Task: estimate the DFT-PBEsol result for the point defect Al_Fe[0] in Al2FeMn (No. 63) (32-atom supercell).
Answer: largest shift of a host atom 0.170 Å

Q: What does DFT (r2SCAN) give for the point defect Li_i[0] in SnSrLi2Se4 (No. 121) (32-atom supercell)?
A: The largest shift of a host atom is 0.656 Å.

Q: What does DFT (r2SCAN) give for the point defect C_i[0] in Cd2SrGe2 (No. 139) (25-atom supercell)?
A: The largest shift of a host atom is 0.537 Å.

Q: What does DFT (r2SCAN) give for the point defect H_i[0] in RuNbK2O6 (No. 225) (40-atom supercell)?
A: The largest shift of a host atom is 0.135 Å.

Task: estimate the DFT (r2SCAN) result for the point defect v_Zn[0] in AlZnY2 (No. 38) (24-atom supercell).
Answer: largest shift of a host atom 0.136 Å

Task: estimate the DFT (r2SCAN) result for the point defect Cu_i[0] in Sc5SbBi4 (No. 71) (30-atom supercell).
Answer: largest shift of a host atom 0.137 Å

Q: What does hybrid DFT (HSE06) give for the point defect O_i[0] in ZnCd7Te8 (No. 156) (48-atom supercell)?
A: The largest shift of a host atom is 0.632 Å.

Task: estimate the DFT (r2SCAN) result for the point defect Ga_i[0] in Al2GaY8 (No. 2) (33-atom supercell).
Answer: largest shift of a host atom 0.786 Å

Q: What does DFT (r2SCAN) give for the point defect C_i[0] in ZnScY2 (No. 99) (32-atom supercell)?
A: The largest shift of a host atom is 0.242 Å.

Q: What does DFT (r2SCAN) give for a neutral Sc interstitial in Sc3GaAl4N8 (Cm) (32-atom cell)?
A: The largest shift of a host atom is 2.154 Å.

Q: What does DFT (r2SCAN) give for the point defect Ag_Cu[0] in CuAg2FrSe2 (No. 12) (24-atom supercell)?
A: The largest shift of a host atom is 0.237 Å.

Q: What does DFT (r2SCAN) give for a neutral O interstitial in TiCu2Ge (P4/mmm) (32-atom cell)?
A: The largest shift of a host atom is 0.251 Å.